Formula  Space group  Method  Remark  Result
Nb₃Si₂  P4/mbm  DFT (r2SCAN)  -  shear modulus 121 GPa; Young's modulus (Y) 303 GPa
Ca2GdO3  P-3m1  r2SCAN+rVV10  -  density ρ 5.71 g cm⁻³; energy above the lowest-energy combination of other phases 58 meV per atom; cohesive energy 6.05 eV per atom; density of states at the Fermi energy 0.17 per eV per atom
YBi3S6  R-3  r2SCAN+rVV10  -  net spin moment 0.00 Bohr magnetons per atom
Al₈Cr₄Er  I4/mmm  DFT (r2SCAN)  4f levels left out  calculated bandgap 0.00 eV
ScSe₃Y (121)  Pnma  r2SCAN+rVV10  -  valence band maximum below the vacuum level 5.94 eV
MnMoV₆  R3̄m  DFT (r2SCAN)  -  density ρ 7.05 g cm⁻³; energy above the lowest-energy combination of other phases 37 meV per atom; cohesive energy 4.68 eV per atom; density of states at the Fermi energy 0.81 per eV per atom
Ba₃N₄O₉Si₆  P3  hybrid DFT (HSE06)  -  calculated bandgap 6.05 eV
FeCo3Ge  Cmcm  r2SCAN+DMFT at 600 K with a fixed double counting  -  T_vis of a 10 nm metal film from DMFT 25 %; Eg from paramagnetic DMFT optics 0.0 eV; DMFT optical spectral weight below 0.5 eV relative to band theory 61 %; DMFT-calculated linear absorption coefficient for 5000 nm light 25.8 per μm; 5000 nm optical reflectivity within DMFT 82 %; DMFT solar absorptance of a flat surface 39 %